First-principles data

Q: What does transition-state theory on rev-vdW-DF2//r2SCAN+rVV10 give for the reaction O-ZnMe* + H → O-Zn(CH2)* + H2 (hydrogen abstraction by a radical; following O-H* + ZnMe2 → O-ZnMe* + CH4; the grafted Zn is bonded to one O of the surface) on α-cristobalite SiO2(101) with 4.9 single silanols per nm² (1.63 nm² cell) (remark: not checked against measurements)?
A: The log10 of the rate of crossing the barrier in s⁻¹ (from the gas at 1 Torr, per free site, 100 °C) is 4.4, the log10 of the rate of crossing the barrier in s⁻¹ (from the gas at 1 Torr, per free site, 200 °C) is 4.4, the log10 of the rate of crossing the barrier in s⁻¹ (from the gas at 1 Torr, per free site, 300 °C) is 4.4 and the log10 of the rate of crossing the barrier in s⁻¹ (from the gas at 1 Torr, per free site, 400 °C) is 4.5.

Q: What does r2SCAN ΔSCF give for an O atom (neighbours Ga at 1.88 Å (which has 5 O), Zn at 1.91 Å (4 O), Zn at 1.98 Å (5 O), Zn at 2.34 Å (5 O)) in amorphous GaZnO_x (Ga/Zn = 1/1) (defect-free, quenched sample 4) (remark: not checked against measurements; a learned potential made the glass)?
A: The core-level O 1s binding-energy shift (relative to its element's mean in the defect-free film) is -0.31 eV.

Q: What does HSE06 hybrid DFT give for a Mn-on-Ga substitution neighboring a Ca-on-Ga substitution in wurtzite gallium nitride in P6_3mc (net spin 4 μB at charge -1 and 5 μB at charge -2) (remark: the pair isn't bound at some charges; such values missed their lab check)?
A: The emission width at 0 K (hole capture at charge -2) is 0.44 eV.

Q: What does HSE06 on r2SCAN geometries give for an O atom (of a hydroxyl; neighbours Ga at 1.95 Å (which has 5 O), In at 2.20 Å (6 O); H at 0.969 Å; 0.97 Å from the defect) at interstitial H (charge -1; as a hydroxyl; nearest metals Ga at 2.5 Å, In at 2.7 Å, Ga at 2.7 Å, Ga at 2.9 Å and Ga at 2.9 Å) in amorphous In-Ga oxide (In:Ga = 1:5) (remark: such values missed their lab check; a learned potential made the glass; metals trap two of the electrons, and in HSE06 such forms are almost never as stable as charge +1; the sign means little, as η is near 1)?
A: The quadrupole coupling C_Q of ¹⁷O is 7.12 MHz and the field-gradient asymmetry η is 0.84.

Task: estimate the rev-vdW-DF2 result for adsorbed CH3CH on Rh(100) (remark: this method missed its lab check).
Answer: formation energy (against CH4(g) and H2(g)) 1.03 eV

Q: What does HSE06 hybrid DFT give for N on O's site next to N on O's site in monoclinic ZrO2 in P21/c (charge +2, spin 1, on the O site with 3 Zr at a mean 2.09 Å and the O site with 3 Zr at a mean 2.09 Å, about C1 symmetry, nucleus: Zr with 6 O at 2.08 to 2.26 Å and 1 N at 2.29 Å, 3.04 Å from the atom with the most spin) (remark: the ground state is unsure; the isotropic part is numerically unsure by about 3 MHz; the isotropic part lacks core polarization)?
A: The isotropic ⁹¹Zr hyperfine coupling a is -22.5 MHz.

Q: What does LAK on r2SCAN geometries give for an O atom (bonded to 1 In, 2 Ga and 1 Zn at 1.88 to 2.29 Å) in amorphous In-Ga-Zn oxide (In:Ga:Zn = 2:1:2) (defect-free, quenched sample 5) (remark: such values missed their lab check; a learned potential made the glass)?
A: The quadrupole coupling C_Q of ¹⁷O is 1.11 MHz.

Task: estimate the HISS result for P on Ge's site next to a vacancy of Si in zinc-blende SiGe in F-43m (an ordered alloy, net spin 0 μB at charge +1 and 1 μB at charge 0) (remark: the carrier changes its orbital on the way; such barriers missed their lab check, and real ones can be far lower).
Answer: Marcus capture barrier (hole capture at charge 0) 0.01 eV

Task: estimate the r2SCAN ΔSCF on HSE06 geometries result for an O atom (bonded to 2 Ga at 1.82 Å and 1 Zn at 1.92 Å; 3.0 Å from the defect's centre; 2.5 Å into the amorphous InGaZnO4 from the interface) at an O vacancy with added S (charge 0; 2.6 Å into the amorphous InGaZnO4 from the interface) in a stack of all-amorphous Al2O3-on-InGaZnO4 stack (remark: atoms' shifts narrowly missed their lab check; one small model of the interface).
Answer: core-level O 1s binding-energy shift (relative to the same atom without the defect) -0.10 eV

Q: What does PBEsol on r2SCAN geometries give for a Cu-on-Si substitution in hexagonal NbSi2 (niobium disilicide) in P6_222 (remark: not checked against measurements)?
A: The solution energy (against bulk Cu and bulk Si) is 1.31 eV.

Task: estimate the HSE06 + one-dimensional multiphonon theory result for B on N's site in h-BN in P63/mmc (net spin 0 μB at charge 0 and 1 μB at charge -1) (remark: other routes probably dominate; depends on where the coupling is taken; such values missed their lab check badly, and real capture can be far faster).
Answer: direct multiphonon capture cross-section at 300 K (electron capture at charge 0) 2.2e-23 cm², direct multiphonon capture cross-section at 150 K (electron capture at charge 0) 2e-23 cm², direct multiphonon capture cross-section at 450 K (electron capture at charge 0) 3.2e-23 cm², direct multiphonon capture coefficient at 300 K (electron capture at charge 0) 2.3e-16 cm³/s and activation energy of the capture cross-section near 300 K (electron capture at charge 0) 0.02 eV

Q: What does harmonic transition-state theory on optB88-vdW//rev-vdW-DF2 give for the reaction Si2H6* → 2 SiH3* on Ni/Si-terminated NiSi(111) precovered with 1.3 iPr-amd per nm² (1.54 nm² cell, iPr-amd: N,N'-diisopropylacetamidinate) (remark: the same calculation in rev-vdW-DF2 missed its lab check on clean surfaces' barriers; any barrier to entering the layer is left out)?
A: The log10 of the reaction probability per collision from the gas (300 °C, if the layer doesn't block it) is -6.9.

Q: What does r2SCAN meta-GGA give for an O atom (bonded to 2 In, 1 Ga and 1 Zn; 2.70 Å from the defect) at an O vacancy holding one H (charge -1; as H on metal; the missing O was bonded to 3 In and 1 Zn; nearest metals In at 2.1 Å, Zn at 2.3 Å, In at 2.4 Å, In at 2.4 Å and In at 3.1 Å) in amorphous mixed oxide of indium, gallium and zinc in the atomic proportions 1:3:6 (remark: not checked against measurements; a learned potential made the glass; it may ionize in a larger cell; metals trap two of the electrons, and in HSE06 such forms are almost never as stable as charge +1; without the cell's charged background, about 0.2 eV higher per unit of positive charge; with the core hole its sign may differ)?
A: The initial-state O 1s binding-energy shift (relative to its element's mean in the defect-free film) is -0.11 eV and the initial-state O 1s binding-energy shift (relative to the same atom without the defect) is -0.07 eV.

Q: What does rev-vdW-DF2 give for the reaction Mo(CH2CHCH2)Cp(CO)2* → Mo(CH2CHCH2)(CO)2* + (Cp)* on Mo(110) precovered with 9.1 NH per nm² (1.75 nm² cell) (remark: this method missed its lab check on clean surfaces' barriers; the layer has a lower arrangement that the search missed; the layer rearranges into a higher form than its reference, and a lower one may exist; a lower path may have been missed; DFT didn't follow the whole path)?
A: The activation barrier from the adsorbed reactant is 2.87 eV and the energy of the transition state relative to the gas-phase reactant is -0.17 eV.

Q: What does HSE06 on r2SCAN geometries give for an O atom (bonded to 2 In and 1 Zn; 3.10 Å from the defect) at interstitial H (charge +1; as a hydroxyl; nearest metals In at 2.6 Å, In at 2.7 Å, In at 3.0 Å, In at 3.1 Å and In at 3.1 Å) in amorphous In-Zn oxide (In:Zn = 2:1) (remark: such values missed their lab check; a learned potential made the glass; includes a lasting rearrangement of the glass)?
A: The quadrupole coupling C_Q of ¹⁷O is 2.85 MHz.

Q: What does DD-r2SCAN + one-dimensional multiphonon theory with HSE06 coupling give for a Fe-on-Si substitution in 4H-silicon carbide (on the hexagonal site of Si, net spin 3 μB at charge +1 and 4 μB at charge 0) (remark: the spin is unsure; from an extrapolated curve; such values missed their lab check badly, and real capture can be far faster)?
A: The direct multiphonon capture cross-section at 300 K (hole capture at charge 0) is 3.7e-15 cm².

Q: What does r2SCAN meta-GGA give for vacancy-mediated migration of K in cubic IrAl in Pm-3m (on Al's site, paired with a vacancy of Al)?
A: The Bader charge of K (at the transition state) is 0.53 e, the magnetic moment of K (at the transition state) is 0 μB, the relaxation volume (at the transition state) is 11.6 Å³, the shortest K-Ir distance (at the transition state) is 2.70 Å and the shortest K-Al distance (at the transition state) is 3.00 Å.

Q: What does HSE06 hybrid DFT give for a Si-on-N antisite neighboring a C-on-N substitution in β-silicon nitride (charge +1, spin 1/2, on the N site with 3 Si at a mean 1.73 Å and the N site with 3 Si at a mean 1.73 Å, about C1 symmetry, nucleus: Si with 3 N at 1.73 to 1.76 Å and 1 C at 1.86 Å, 2.88 Å from the atom with the most spin) (remark: this charge is never the stable one; the isotropic part lacks core polarization)?
A: The principal ²⁹Si hyperfine value (smallest in size) is -21.9 MHz, the principal ²⁹Si hyperfine value (middle in size) is -22.6 MHz and the principal ²⁹Si hyperfine value (largest in size) is -26.8 MHz.

Task: estimate the r2SCAN meta-GGA result for a F interstitial in hexagonal NbB2 (niobium diboride) in P6/mmm (most stable site, F next to 1 B) (remark: the real crystal is probably full of vacancies, unlike this ideal one).
Answer: shortest F-B distance 1.55 Å and distance of F from the nearest ideal B site 1.19 Å

Task: estimate the r2SCAN+rVV10 result for a cluster of 5 iron atoms on hydroxylated monoclinic HfO2(-111) with 2.3 terminal OH per nm² and 2.3 bridging OH per nm² (lowest heaped or upright form).
Answer: shortest Fe-Fe distance within the cluster 2.26 Å, shortest distance to a surface O atom 2.00 Å, net Bader charge on the cluster 0.72 e, net Hirshfeld spin moment on the cluster 14.5 μB and adhesion energy against the free cluster frozen in this shape (positive if bound) 4.42 eV

Task: estimate the ωB97X-D3(BJ) result for MoO2Br2 + Si2Cl6 → MoO2(SiCl3)Br + SiBrCl3 (silylation, gas phase) (remark: a species has a lower, rearranged form).
Answer: reaction entropy at 298 K and 1 bar 15.7 J/(mol K) and zero-point contribution to the reaction enthalpy -0.9 kJ/mol

Q: What does rev-vdW-DF2 give for the reaction Al(iPr-amd)Cl* → Al(iPr-amd)* + Cl* on Al/Cu-terminated θ-CuAl2(101) (iPr-amd: N,N'-diisopropylacetamidinate) (remark: this method missed its lab check)?
A: The activation barrier from the adsorbed reactant is 0.30 eV.

Q: What does LAK on r2SCAN geometries give for a Zn atom (bonded to 4 O; 3.10 Å from the defect) at an O vacancy holding one H (charge -1; as H on metal; the missing O was bonded to 1 In and 2 Ga; nearest metals Ga at 1.6 Å, In at 1.7 Å, Ga at 2.1 Å, In at 3.5 Å and In at 3.6 Å) in amorphous mixed oxide of indium, gallium and zinc in the atomic proportions 4:1:1 (remark: such values missed their lab check; a learned potential made the glass; it may ionize in a larger cell; metals trap two of the electrons, and in HSE06 such forms are almost never as stable as charge +1; the sign means little, as η is near 1)?
A: The quadrupole coupling C_Q of ⁶⁷Zn is -21.7 MHz.

Q: What does DD-PBE0 on HSE06 geometries give for C on O's site next to Ti on Ga's site in β-Ga2O3 in C2/m (charge 0, spin 1/2, on the Ga site with 6 O at a mean 2.00 Å and the O site with 3 Ga at a mean 1.87 Å, about Cs symmetry, nucleus: O with 2 Ga at 1.85 to 2.00 Å and 1 Ti at 1.92 Å, 2.89 Å from the atom with the most spin, mean of 2 alike) (remark: this charge is never the stable one)?
A: The isotropic ¹⁷O hyperfine coupling a is -1.47 MHz, the axial ¹⁷O hyperfine coupling b (A∥ = a + 2b) is -3.43 MHz and the net spin on the atom (in its Voronoi cell) is 0.019 electrons.

Task: estimate the PBEsol on HSE06 geometries result for a Ti-on-Hf substitution neighboring a N-on-O substitution in HfZrO4 (HZO) in Pc (polar orthorhombic phase, Hf and Zr in alternate (001) planes, charge 0, spin 1/2, on the O site with 2 Hf and 1 Zr at a mean 2.11 Å, about C1 symmetry, nucleus: Zr with 6 O at 2.02 to 2.27 Å and 1 N at 2.29 Å, 2.29 Å from the atom with the most spin) (remark: this charge is never the stable one).
Answer: net spin on the atom (in its Voronoi cell) -0.004 electrons

Q: What does rev-vdW-DF2 give for the reaction Ru(acac)3* → Ru(CH3C(O)CC(CH3)O)(acac)2* + H* on Al-terminated RuAl(100) precovered with 14.9 Al per nm² (1.61 nm² cell, acac: acetylacetonate) (remark: the barrier may be far too high, as the path may not begin at the reactant's lowest pose; the layer is metastable; the barrier may be too low, as DFT didn't follow the whole path)?
A: The C-H distance in the transition state (breaking bond) is 1.58 Å, the magnitude of the transition state's imaginary frequency (rigid slab) is 965 cm-1, the net Bader charge on the adsorbate in the transition state is -2.45 e and the zero-point correction to the forward barrier is -0.18 eV.

Q: What does HSE06 hybrid DFT give for a Ni-on-Zn substitution in zinc-blende ZnS in F-43m (in its lowest form at each charge) (remark: not checked against measurements)?
A: The change in formation energy at a hydrostatic volume change of -1.5% (charge -1, Fermi level at the valence band top) is -32 meV, the change in formation energy at a hydrostatic volume change of +1.5% (charge -1, Fermi level at the valence band top) is 29 meV, the change in formation energy at -2% biaxial strain in the (001) plane in the most favourable orientation (charge -1, Fermi level at the valence band top) is -103 meV, the change in formation energy at +2% biaxial strain in the (001) plane in the most favourable orientation (charge -1, Fermi level at the valence band top) is -98 meV, the change in formation energy at -1% strain under uniaxial stress along [110] in the most favourable orientation (charge -1, Fermi level at the valence band top) is -58 meV and the change in formation energy at +1% strain under uniaxial stress along [110] in the most favourable orientation (charge -1, Fermi level at the valence band top) is -23 meV.

Task: estimate the CCSD(T)//ωB97X-D3(BJ) result for gaseous TeH(NMe2) (name: (dimethylamido)hydridotellurium) (remark: not checked against measurements; the ion is at best metastable).
Answer: adiabatic ionization energy 7.55 eV

Task: estimate the HSE06 hybrid DFT result for a Ti-on-Hf substitution in tetragonal HfSiO4 (hafnium silicate) in I4_1/amd (charge -1, spin 1/2, about D2d symmetry, nucleus: O with 1 Si at 1.63 Å and 2 Hf at 2.11 to 2.25 Å, 4.35 Å from the atom with the most spin, mean of 8 alike).
Answer: isotropic ¹⁷O hyperfine coupling a -0.32 MHz, axial ¹⁷O hyperfine coupling b (A∥ = a + 2b) -0.16 MHz and net spin on the atom (in its Voronoi cell) 0.000 electrons

Task: estimate the ωB97M-V/SMD//B3LYP-D4 result for the third transition state in the aqueous cleavage of the Si-O bond of Si(OH)2F-OH by HF with HCl (3 further explicit waters, etchant at 1 mol/L, its parts already together, associative path; at this point: Si-O breaks).
Answer: Si-O Wiberg bond order (bond to the leaving group) 0.26, intrinsic atomic orbital charge on the central Si 2.01 e and intrinsic atomic orbital charge on the leaving O -0.72 e

Task: estimate the r2SCAN+rVV10 result for P42/nmc-phase HfO2 whose cation sites are 12.5% La and whose O sites are 3.12% vacant, the vacancies compensating the dopant (clamped to the polar phase's (111) plane at +2% biaxial strain, in its own lowest orientation, one quasi-random Hf28La4O62 cell) (remark: this method missed its lab check; the tetragonal cell is distorted, and is tetragonal only on average).
Answer: energy relative to the monoclinic film -51.3 meV per formula unit

Task: estimate the HSE06 on r2SCAN geometries result for a Ga atom (bonded to 4 O; 3.20 Å from the defect) at interstitial H (charge -1; as H on metal; nearest metals Ga at 1.6 Å, Ga at 2.3 Å, Ga at 2.6 Å, Ga at 3.0 Å and Ga at 3.2 Å) in amorphous GaZnO_x (Ga/Zn = 5/1) (remark: such values missed their lab check; a learned potential made the glass; usually not the lowest form at this charge).
Answer: quadrupole coupling C_Q of ⁷¹Ga 21.0 MHz